K2B6H6 (Fm-3m) was studied in DFT (r2SCAN), where its mean Bader charge (K) equals 0.86 e, its mean Bader charge (B) equals 0.40 e and its mean Bader charge (H) equals -0.68 e.
ScMnGe (Pnma) was studied in DFT (r2SCAN), where its mean Bader charge (Sc) equals 1.52 e, its mean Bader charge (Mn) equals 0.19 e and its mean Bader charge (Ge) equals -1.70 e.
TaRbCs2Te4 (I-42m) was studied in r2SCAN+rVV10, where its mean Bader charge (Cs) equals 0.77 e, its mean Bader charge (Rb) equals 0.80 e, its mean Bader charge (Ta) equals 1.48 e and its mean Bader charge (Te) equals -0.96 e.
C15H10BrHgI2N3O (P2_1/m) was studied in r2SCAN+rVV10, where its mean Bader charge (Hg) equals 0.52 e, its mean Bader charge (C) equals 0.27 e, its mean Bader charge (O) equals -1.21 e, its mean Bader charge (N) equals -1.31 e, its mean Bader charge (H) equals 0.13 e and its mean Bader charge (I) equals -0.27 e.
Within DFT (r2SCAN), NiNa2KO2 (I4/mmm) is found to have a mean Bader charge (K) of 0.75 e, a mean Bader charge (Na) of 0.85 e, a mean Bader charge (Ni) of 0.25 e and a mean Bader charge (O) of -1.35 e.
Within DFT (r2SCAN), Li2SeO4·H2O (P2_1) is found to have a mean Bader charge (Li) of 0.91 e, a mean Bader charge (H) of 0.63 e, a mean Bader charge (Se) of 3.01 e and a mean Bader charge (O) of -1.21 e.
PtCuAu (I4mm) was studied in DFT (r2SCAN), where its mean Bader charge (Pt) equals -0.27 e, its mean Bader charge (Cu) equals 0.41 e and its mean Bader charge (Au) equals -0.13 e.
Within DFT (r2SCAN), PbBaO3 (Imma) is found to have a mean Bader charge (Ba) of 1.60 e, a mean Bader charge (Pb) of 2.12 e and a mean Bader charge (O) of -1.24 e.
Cs3Ag2MnBr9 (P-3m1) was studied in r2SCAN+U+rVV10, where its mean Bader charge (Cs) equals 0.85 e, its mean Bader charge (Ag) equals 0.65 e, its mean Bader charge (Mn) equals 1.38 e and its mean Bader charge (Br) equals -0.58 e.
Pt2PdSi (Cmcm) was studied in DFT (r2SCAN), where its mean Bader charge (Pt) equals -0.69 e, its mean Bader charge (Pd) equals -0.03 e and its mean Bader charge (Si) equals 1.41 e.
Within DFT (r2SCAN), PtAsP (P2_1/c) is found to have a mean Bader charge (Pt) of -0.26 e, a mean Bader charge (As) of 0.19 e and a mean Bader charge (P) of 0.06 e.
Cu3Ag4RbF12 (Im-3) was studied in r2SCAN+U, where its mean Bader charge (Rb) equals 0.91 e, its mean Bader charge (Ag) equals 0.93 e, its mean Bader charge (Cu) equals 1.37 e and its mean Bader charge (F) equals -0.73 e.